DFT results

| Compound | Symmetry | System | Theory | Result |
|---|---|---|---|---|
| intermetallic MgScRuCu | F-43m | - | BEEF-vdW | density of states within about 0.2 eV of the Fermi level 0.337 states/eV per atom; mean Fermi velocity 4.009 10⁵ m/s |
| Sr₂Au₃Si (strontium gold silicide) | R-3m | - | HISS | density of states within about 0.2 eV of the Fermi level 0.336 states/eV per atom |
| intermetallic Hf₂RhAu₃ | P4mm | +1% [110] uniaxial strain | HISS | density of states within about 0.2 eV of the Fermi level 0.323 states/eV per atom; energy relative to the unstrained cell 1.535 meV/atom; uniaxial stress, positive in tension 2.732 GPa |
| Al3Ni2 | Immm | +1% biaxial strain in the (100) plane | optB88-vdW | density of states within about 0.2 eV of the Fermi level 0.430 states/eV per atom |
| Pd₂HfGe₂ (palladium hafnium germanide) | I4/mmm | - | HSE06 | density of states within about 0.2 eV of the Fermi level 0.344 states/eV per atom |
| intermetallic VZn₂Ga | P4/mmm | - | HSE12s+SOC | density of states within about 0.2 eV of the Fermi level 0.257 states/eV per atom; mean Fermi velocity 5.332 10⁵ m/s |
| intermetallic Zr₂TiAu | P4/mmm | - | HSE06 | density of states within about 0.2 eV of the Fermi level 0.630 states/eV per atom; mean Fermi velocity 2.996 10⁵ m/s |
| intermetallic CaZn₂ | Imma | - | OFR2 | density of states within about 0.2 eV of the Fermi level 0.505 states/eV per atom |
| LaIr2Al2B | P4/mmm | - | MS-PBEl | density of states within about 0.2 eV of the Fermi level 0.690 states/eV per atom |
| intermetallic PtAu₃ | P4/mmm | - | BEEF-vdW | density of states within about 0.2 eV of the Fermi level 0.418 states/eV per atom; mean Fermi velocity 7.506 10⁵ m/s |
| La2Ag2O5 | C2/m | -3% biaxial strain in the (100) plane | r2SCAN+D4 | density of states within about 0.2 eV of the Fermi level 0.275 states/eV per atom; mean in-plane stress, positive in tension -7.032 GPa |
| intermetallic Nb₅Mo₃ | P4/mmm | ε_biax = +2% in the (100) plane, all other strains zero | PBEsol | density of states within about 0.2 eV of the Fermi level 0.815 states/eV per atom; energy relative to the unstrained cell 20.70 meV/atom; mean in-plane stress, positive in tension 9.386 GPa |
| Ga3NAs2 | P3m1 | - | r²SCAN | density of states within about 0.2 eV of the Fermi level 0.081 states/eV per atom |
| intermetallic Pd₄Au | Immm | (010)-plane biaxial strain: +0.5% | HSE06 | density of states within about 0.2 eV of the Fermi level 0.931 states/eV per atom |
| intermetallic HfZrMoCu | F-43m | - | r2SCAN+rVV10 | density of states within about 0.2 eV of the Fermi level 0.668 states/eV per atom; mean Fermi velocity 4.373 10⁵ m/s |
| Sr₂MnO₃ (strontium manganese oxide) | Immm | - | PBEsol+U | density of states within about 0.2 eV of the Fermi level 0.107 states/eV per atom; spin polarisation near the Fermi level -13.82 %; largest spin moment on one atom 3.741 μB |